When LiLa2FeO6 [#148] is calculated with HSE06, on the structure from r²SCAN, of the electrons alone, at long wavelengths, the Δn is 0.015 and the refr. index is 2.365. We ran DFT-r2SCAN on Fe7Ni5 [#123] and found that its formation energy from the elements is -0.07 eV/atom.